DFT results

Q: What does DFT (r2SCAN) give for germanium dissolved at low concentration in B2 FeSi?
A: The heat of solution of Ge on Si's site is 1.09 eV, the heat of solution of Ge on Si's site at saturation is 1.09 eV and the change of volume by one atom of Ge on Si's site is 3.1 Å³.